Crystal & Symmetry & System & Theory & Result \\
\hline
Mg₂TiSe₄ & Fd3̄m, #227 & 1.5 GPa & DFT-PBEsol & theoretical minimum direct band gap 1.386 eV \\
CdMg₃O₄ & R3m, #160 & - & DFT-PBEsol & mean atomic volume 12.9 A^3/atom \\